DFT results

Formula	System	Theory	Remark	E_TS relative to neutral DB + H2S(g) [eV]
a Ga dangling bond (backed by three N) near the interface of SiO2 on the polar faces of GaN	0.7 Å into the GaN from interface 1, the Ga face, (0001), of GaN against SiO2, total charge 0, reaction: Ga• + H2S → Ga-SH + H	HISS	one path at one site in one model; the dangling bond's spin starts on another atom; a route with other bond changes is lower; the released atom ends up bonded, not free; not checked against measurements	1.97
Si₂Ge-back-bonded Ge dangling bond near the interface of SiO2 with strain-free Si0.5Ge0.5(001)	0.9 Å into the Si0.5Ge0.5 from interface 1, total charge 0, reaction: Ge• + H2S → Ge-SH + H	RPBE	one path at one site in one model; the released atom ends up bonded, not free; the top is that of the reactants' approach, before the bond breaks; r2SCAN's zero-point terms may not suit the hybrids; not checked against measurements	1.74